Computed values

LaCu2Zn (space group Pnma) by r2SCAN meta-GGA => electrons per atom (filled shells, La 5d) 2.7, band centre from the Fermi level (filled shells, La 5d) -2.35 eV, electrons per atom (filled shells, La 4f) 0.2, band centre from the Fermi level (filled shells, La 4f) -1.68 eV, electrons per atom (filled shells, Cu 3d) 9.7, band centre from the Fermi level (filled shells, Cu 3d) -3.17 eV
rhombohedral LiTlPb2I6 (lithium thallium lead iodide) (space group R3) by r2SCAN+rVV10 => electrons per atom (filled shells, I 5p) 5.3, band centre from the valence band top (filled shells, I 5p) -1.61 eV
monoclinic La2AuSi2 (lanthanum gold silicide) (space group C2/m) by r2SCAN meta-GGA => electrons per atom (filled shells, La 5d) 2.2, band centre from the Fermi level (filled shells, La 5d) -2.27 eV, electrons per atom (filled shells, La 4f) 0.2, band centre from the Fermi level (filled shells, La 4f) -1.88 eV, electrons per atom (filled shells, Au 5d) 9.5, band centre from the Fermi level (filled shells, Au 5d) -5.48 eV
tetragonal LaIrPdGe2 (lanthanum iridium palladium germanide) (space group P4/nmm) by r2SCAN meta-GGA => electrons per atom (filled shells, La 5d) 2.1, band centre from the Fermi level (filled shells, La 5d) -2.82 eV, electrons per atom (filled shells, La 4f) 0.2, band centre from the Fermi level (filled shells, La 4f) -2.12 eV, electrons per atom (filled shells, Ir 5d) 8.0, band centre from the Fermi level (filled shells, Ir 5d) -3.16 eV
monoclinic Sr3Cr2O8 (strontium chromium oxide) (space group C2) by r2SCAN+U => electrons per atom (filled shells, Cr 3d) 3.9, band centre from the valence band top (filled shells, Cr 3d) -5.12 eV, electrons per atom (filled shells, O 2p) 5.0, band centre from the valence band top (filled shells, O 2p) -4.12 eV
monoclinic CsCuPaTe4 (cesium copper protactinium telluride) (space group P21/m) by r2SCAN+rVV10 => electrons per atom (filled shells, Cs 5p) 6.0, band centre from the Fermi level (filled shells, Cs 5p) -9.16 eV, electrons per atom (filled shells, Cu 3d) 9.7, band centre from the Fermi level (filled shells, Cu 3d) -2.95 eV, electrons per atom (filled shells, Pa 6d) 2.9, electrons per atom (filled shells, Pa 5f) 1.8
orthorhombic Mg-Ni-In compound Mg8Ni2In3 (space group Cmmm) by r2SCAN meta-GGA => electrons per atom (filled shells, Ni 3d) 9.2, band centre from the Fermi level (filled shells, Ni 3d) -1.46 eV, electrons per atom (filled shells, In 5s) 1.6, band centre from the Fermi level (filled shells, In 5s) -5.43 eV, electrons per atom (filled shells, In 5p) 3.1, band centre from the Fermi level (filled shells, In 5p) -2.56 eV
tetragonal Sr-Ni-Ru-Ga compound SrNiRuGa2 (space group I-4m2) by r2SCAN meta-GGA => electrons per atom (filled shells, Ni 3d) 8.9, band centre from the Fermi level (filled shells, Ni 3d) -1.69 eV, electrons per atom (filled shells, Ru 4d) 7.6, band centre from the Fermi level (filled shells, Ru 4d) -2.02 eV, electrons per atom (filled shells, Ga 4s) 1.3, band centre from the Fermi level (filled shells, Ga 4s) -6.65 eV
triclinic C8H11N5 (space group P-1) by r2SCAN+rVV10 => electrons per atom (filled shells, C 2p) 2.8, band centre from the valence band top (filled shells, C 2p) -5.68 eV, electrons per atom (filled shells, H 1s) 0.6, band centre from the valence band top (filled shells, H 1s) -6.57 eV, electrons per atom (filled shells, N 2p) 3.1, band centre from the valence band top (filled shells, N 2p) -4.82 eV
HoAl3 (space group Pm-3m) by r2SCAN meta-GGA => electrons per atom (filled shells, Ho 5d) 2.8, band centre from the Fermi level (filled shells, Ho 5d) -2.55 eV, electrons per atom (filled shells, Al 3p) 2.0, band centre from the Fermi level (filled shells, Al 3p) -3.30 eV
monoclinic K3Mn2O8 (potassium manganese oxide) (space group C2/m) by r2SCAN+U => electrons per atom (filled shells, K 3p) 6.0, band centre from the Fermi level (filled shells, K 3p) -12.56 eV, electrons per atom (filled shells, Mn 3d) 4.7, band centre from the Fermi level (filled shells, Mn 3d) -5.73 eV, electrons per atom (filled shells, O 2p) 4.7, band centre from the Fermi level (filled shells, O 2p) -3.67 eV
V4W3Mo (space group Pmmm) by r2SCAN meta-GGA => electrons per atom (filled shells, V 3d) 3.9, band centre from the Fermi level (filled shells, V 3d) -1.60 eV, electrons per atom (filled shells, W 5d) 5.0, band centre from the Fermi level (filled shells, W 5d) -2.18 eV, electrons per atom (filled shells, Mo 4d) 5.4, band centre from the Fermi level (filled shells, Mo 4d) -2.11 eV
monoclinic C3H4Cl2CuN2S (space group P21/c) by r2SCAN+rVV10 => electrons per atom (filled shells, Cu 3d) 9.3, band centre from the valence band top (filled shells, Cu 3d) -2.08 eV, electrons per atom (filled shells, C 2p) 2.7, band centre from the valence band top (filled shells, C 2p) -5.26 eV, electrons per atom (filled shells, N 2p) 3.4, band centre from the valence band top (filled shells, N 2p) -5.45 eV
PaHIBr (space group R3m) by r2SCAN+rVV10 => electrons per atom (filled shells, I 5p) 5.0, band centre from the Fermi level (filled shells, I 5p) -4.49 eV, electrons per atom (filled shells, Br 4p) 5.2, band centre from the Fermi level (filled shells, Br 4p) -5.31 eV
Y2TiRh4Ge3 (space group P-4m2) by r2SCAN meta-GGA => electrons per atom (filled shells, Y 4d) 1.9, band centre from the Fermi level (filled shells, Y 4d) -2.57 eV, electrons per atom (filled shells, Ti 3d) 2.8, band centre from the Fermi level (filled shells, Ti 3d) -2.16 eV, electrons per atom (filled shells, Rh 4d) 8.4, band centre from the Fermi level (filled shells, Rh 4d) -2.97 eV
tetragonal ReAlGe (rhenium aluminum germanide) (space group I4mm) by r2SCAN meta-GGA => electrons per atom (filled shells, Ge 4p) 2.7, band centre from the valence band top (filled shells, Ge 4p) -4.77 eV
monoclinic C9H9ClO3 (space group P21) by r2SCAN+rVV10 => electrons per atom (filled shells, C 2p) 2.6, band centre from the valence band top (filled shells, C 2p) -5.42 eV, electrons per atom (filled shells, H 1s) 0.6, band centre from the valence band top (filled shells, H 1s) -6.01 eV, electrons per atom (filled shells, O 2p) 4.4, band centre from the valence band top (filled shells, O 2p) -5.14 eV
tetragonal Ni-Ir-Sn compound NiIrSn4 (space group P4/mmm) by r2SCAN meta-GGA => electrons per atom (filled shells, Ni 3d) 8.9, band centre from the Fermi level (filled shells, Ni 3d) -2.16 eV, electrons per atom (filled shells, Ir 5d) 8.2, band centre from the Fermi level (filled shells, Ir 5d) -3.04 eV, electrons per atom (filled shells, Sn 5s) 1.4, band centre from the Fermi level (filled shells, Sn 5s) -7.89 eV
β′-europium(III) molybdate by r2SCAN meta-GGA => electrons per atom (filled shells, O 2p) 4.7, band centre from the valence band top (filled shells, O 2p) -1.97 eV
orthorhombic TlCoPaS3 (thallium cobalt protactinium sulfide) (space group Cmcm) by r2SCAN meta-GGA => electrons per atom (filled shells, Pa 5f) 1.8, band centre from the Fermi level (filled shells, Pa 5f) -1.90 eV, electrons per atom (filled shells, S 3p) 4.4, band centre from the Fermi level (filled shells, S 3p) -4.15 eV
orthorhombic Mg2RhB6 (magnesium rhodium boride) (space group Pbam) by r2SCAN meta-GGA => electrons per atom (filled shells, Rh 4d) 8.0, band centre from the Fermi level (filled shells, Rh 4d) -4.08 eV, electrons per atom (filled shells, B 2p) 2.8, band centre from the Fermi level (filled shells, B 2p) -4.49 eV
monoclinic Ba2Zn(P3O9)2(O2)5 (space group C2/c) by r2SCAN meta-GGA => electrons per atom (filled shells, Ba 5p) 6.0, band centre from the valence band top (filled shells, Ba 5p) -9.86 eV, electrons per atom (filled shells, Zn 3d) 9.9, band centre from the valence band top (filled shells, Zn 3d) -6.15 eV, electrons per atom (filled shells, P 3p) 1.2, band centre from the valence band top (filled shells, P 3p) -5.65 eV
tetragonal La-Ag-Zn-Al compound La2AgZn4Al3 (space group P-4m2) by r2SCAN meta-GGA => electrons per atom (filled shells, Zn 3d) 9.9, band centre from the Fermi level (filled shells, Zn 3d) -7.40 eV, electrons per atom (filled shells, Al 3p) 2.9, band centre from the Fermi level (filled shells, Al 3p) -2.32 eV
cubic Hf-Ir-Pd-In compound HfIrPdIn (space group F-43m) by r2SCAN meta-GGA => electrons per atom (filled shells, In 5s) 1.1, band centre from the Fermi level (filled shells, In 5s) -6.96 eV, electrons per atom (filled shells, In 5p) 2.3, band centre from the Fermi level (filled shells, In 5p) -3.86 eV